Calculated properties

Compound, Space group, Functional, Result
barium orthoborate, "Pnnm, orthorhombic", r²SCAN, minimum B–O interatomic distance 1.38 angstrom; minimum Ba–O interatomic distance 2.62 angstrom
Nb2RaF11, "Ibam, orthorhombic", r²SCAN, minimum Nb–F interatomic distance 1.94 angstrom; minimum Ra–F interatomic distance 2.73 angstrom
Mn3Ta, "R-3m, rhombohedral", r²SCAN, dNN(Mn–Mn) 2.39 angstrom; minimum Ta–Mn interatomic distance 2.80 angstrom
Al2MnPo4, "I-42m, tetragonal", r2SCAN+rVV10, minimum Al–Po interatomic distance 2.75 angstrom; minimum Mn–Po interatomic distance 2.81 angstrom